First-principles data

Ag4 supported on H-capped Si(111), with a single H atom per top-layer Si atom, lowest-energy geometry found, no chemical reaction with the support | r2SCAN+rVV10 (remark: this method missed its lab check; rests on an intact structure that is metastable against reacting with the surface) | binding energy per atom against isolated adatoms (positive if bound): 0.96 eV | energy to detach one atom as an isolated adatom: 1.39 eV | energy per atom relative to the bulk metal: 1.58 eV | binding energy per atom against free atoms (positive if bound): 1.59 eV | energy to split into adsorbed clusters of 2 and 2 atoms: 1.27 eV
Ru_n (n = 2) on an α-cristobalite SiO₂(101) slab carrying 4.9 surface Si-CH₃ units per nm², lowest-energy geometry found, no chemical reaction with the support | HSE06+D3(BJ)//r2SCAN+rVV10 (remark: the same calculation in r2SCAN+rVV10 missed its lab check; may include a change of the surface itself; rests on an intact structure that is metastable against reacting with the surface) | binding energy per atom against isolated adatoms (positive if bound): 0.77 eV | energy to detach one atom as an isolated adatom: 1.55 eV | binding energy per atom against free atoms (positive if bound): 1.38 eV
Cu_5 adsorbed on NH-for-N substituted TiN(111) (the next N layer fully replaced by NH), lowest-energy geometry found, no chemical reaction with the support | GGA-PBEsol (remark: the same calculation in r2SCAN+rVV10 missed its lab check; an idealized termination) | binding energy per atom against isolated adatoms (positive if bound): 0.18 eV | energy to detach one atom as an isolated adatom: 0.35 eV | energy per atom relative to the bulk metal: 1.53 eV | binding energy per atom against free atoms (positive if bound): 2.54 eV | energy to split into adsorbed clusters of 3 and 2 atoms: 0.44 eV
4-atom Rh cluster on hydroxylated α-Al₂O₃(0001), with 15.3 bridging OH per nm², lowest-energy geometry found, no chemical reaction with the support | GGA-PBEsol (remark: the same calculation in r2SCAN+rVV10 missed its lab check) | binding energy per atom against isolated adatoms (positive if bound): 2.01 eV | energy to detach one atom as an isolated adatom: 3.03 eV | energy per atom relative to the bulk metal: 3.12 eV | binding energy per atom against free atoms (positive if bound): 3.55 eV | energy to split into adsorbed clusters of 2 and 2 atoms: 3.88 eV